First-principles data

The reaction [C5H7O2]* + RuCpEt(CO)2 → [C5H7O2]Ru(C5H5)Et(CO)* + CO (RuCpEt(CO)2 = dicarbonyl(cyclopentadienyl)(ethyl)ruthenium) at a full inhibitor layer of acetylacetone (enol) (bound by Hacac + NH2* → C5H7O2* + NH3; 3.4 per nm²) on amorphous Si3N4 with 4.3 NH2 and 4.3 NH per nm² (1.16 nm² cell, gas at 10 Pa) was studied in transition-state theory on r2SCAN+rVV10 (remark: not checked against measurements; an unconfirmed saddle; its edge-sharing tetrahedra may be unusually reactive; one patch of a glass that a learned potential made; the slab has a lower form; with estimated vibrations), where its log10 of the net rate per site in s⁻¹, ignoring competing reactions (150 °C) equals -22.2, its log10 of the net rate per site in s⁻¹, ignoring competing reactions (250 °C) equals -18.5 and its log10 of the net rate per site in s⁻¹, ignoring competing reactions (350 °C) equals -15.9.
The reaction O-H* + Ru(PhEt)(Et-chd) → O-Ru(PhEt)(Et-chd·H)* (Ru(PhEt)(Et-chd) = (1-ethyl-1,4-cyclohexadiene)(ethylbenzene)ruthenium) at a full inhibitor layer of acetic acid (bound by AcOH + OH* → C2H3O2* + H2O; 3.4 per nm²) on a-SiO2 with a surface OH coverage of 4.1 per nm² (in-plane cell area 1.45 nm², pressure of the gas 10 Pa) was studied in transition-state theory on rev-vdW-DF2//r2SCAN+rVV10 (remark: not checked against measurements; a spectator ligand has slipped on or left its metal; an unconfirmed saddle; one patch of a glass that a learned potential made; the product can fall back, so it assumes a further step that takes 1 s; the slab has a lower form; with estimated vibrations), where its log10 of the net rate per site in s⁻¹, ignoring competing reactions (150 °C) equals -34.0, its log10 of the net rate per site in s⁻¹, ignoring competing reactions (250 °C) equals -30.7 and its log10 of the net rate per site in s⁻¹, ignoring competing reactions (350 °C) equals -28.4.
The reaction Hf(OtBu)4 → C16H35HfO4* + H* (by C-H scission; Hf(OtBu)4 = tetrakis(tert-butoxo)hafnium) on clean Ru(0001) (in-plane cell area 1.57 nm², pressure of the gas 10 Pa) was studied in transition-state theory on r2SCAN+rVV10 (remark: this method missed its lab check on sticking probabilities; assumes that the H is carried off; with estimated vibrations), where its log10 of the net rate per site in s⁻¹, ignoring competing reactions (150 °C) equals 4.1, its log10 of the net rate per site in s⁻¹, ignoring competing reactions (250 °C) equals 4.0, its log10 of the net rate per site in s⁻¹, ignoring competing reactions (350 °C) equals 4.0 and its log10 of the net rate per site in s⁻¹, ignoring competing reactions (450 °C) equals 4.0.